We ran r2SCAN-D4/SMD//B3LYP-D4 on SiGe oxide etching by acid hydrolysis with H3O⁺(aq) (cluster Ge(OH)3-OSiH3, Ge-O bond broken) (6 additional explicit water molecules, 1 M etchant, associative mechanism) (remark: this method missed its lab check; probably too high, as the hydronium must stay beside the bond) and found that its Gibbs energy barrier at 25 °C (largest rise from the reactants or any minimum reached first) is 36.7 kJ/mol and its log10 of the Eyring rate per bond in s⁻¹ (25 °C, 1 mol/L of etchant) is 6.4.
When the F_O–Hf_Y complex in C-type Y2O3 (charge -2, spin 1, on the Y site with 6 O at a mean 2.28 Å, about C1 symmetry, nucleus: F with 4 Y at 2.28 to 2.43 Å and 3 O at 2.56 to 2.61 Å, part of the defect, 4.16 Å from the atom with the most spin) is calculated with DD-PBE0 on HSE06 geometries, the isotropic ¹⁹F hyperfine coupling a is 19.9 MHz, the axial ¹⁹F hyperfine coupling b (A∥ = a + 2b) is 3.84 MHz and the net spin on the atom (in its Voronoi cell) is 0.022 electrons.